r²SCAN run on Ca2NiC2 in P-3m1, (010) surface, 8.9 Å film finished: electron work function = 3.01 eV
PBEsol run on PbZnTe2, neutral Pb vacancy in a sheet, 36-atom cell finished: total spin moment per cell = 2 μ_B, largest atomic spin magnetic moment = 0.311 μ_B
r²SCAN run on SrB2SnS6 in #2 finished: calculated E_g = 1.52 eV
r²SCAN run on Pd4Nb (100) surface in #87, film thickness 12.5 Å finished: N(E) within ~0.2 eV of E_F = 0.597 states/eV per atom
RS-DDH run on Al2GaSc2N5 in #44, neutral point defect N_i, 50 atoms/cell finished: calculated energy separation between the highest filled and lowest empty states = 2.168 eV, total spin moment per cell = 1 μ_B, largest atomic spin magnetic moment = 0.209 μ_B
r2SCAN+D3(BJ) run on TaZrSe2Te2 in #164 finished: N(E) within ~0.4 eV of E_F = 0.374 states/eV per atom
HISS run on Ti6CO2 (001) surface in #58, film thickness 4.4 Å finished: calculated E_g = 0.00 eV
HISS run on InAuZr (11-20) surface in #186, film thickness 4.6 Å finished: calculated E_g = 0.00 eV
HSE06 run on Nb4Ta2Si5 in #15, neutral point defect Nb_Ta, 44-atom supercell, referenced to the pure elements (remark: doubtful: it includes the strain energy of another functional's geometry) finished: E_f = -0.20 eV
WC run on Zn11PdCa in #2 finished: N(E) within ~0.4 eV of E_F = 0.322 states/eV per atom
HSE03 run on TaTi4C4 in #87, neutral point defect H_i, 36 atoms/cell finished: N(E) within ~0.4 eV of E_F = 0.303 states/eV per atom
SG4 run on A15 AuTa3 in #223 finished: N(E) within ~0.4 eV of E_F = 1.105 states/eV per atom
PBEsol run on SrHg2InBi in C2/m finished: cell volume per atom = 28.2 Å^3/atom
rVV10 run on ordered Ta0.75Nb0.25S2 in #166 finished: N(E) within ~0.4 eV of E_F = 0.507 states/eV per atom, G_H = 22.00 GPa, isotropic Young's modulus in the Voigt–Reuss–Hill (VRH) scheme = 57.16 GPa, elastic constant C11 = 149.7 GPa, elastic constant C12 = 35.74 GPa, elastic constant C13 = 14.15 GPa
r²SCAN run on ordered Sb2Se0.5Te2.5 in #44, neutral point defect Se_Te (site 4 of 5), 30 atoms/cell finished: mean outward displacement of first-shell atoms from the defect site = -0.044 Å, maximum atomic displacement in the host lattice = 0.310 Å
PBEsol run on Y3C (11-20) surface in #166, film thickness 8.9 Å finished: surface energy = 1.28 J m⁻²